NiHf₂C (space group No. 63), (110) surface, 9.8 Å thick; HSE06; calculated band gap: 0.00 eV
Pd₂Se₃ (space group No. 60), (010) surface, 13.0 Å thick; HSEsol; calculated band gap: 0.00 eV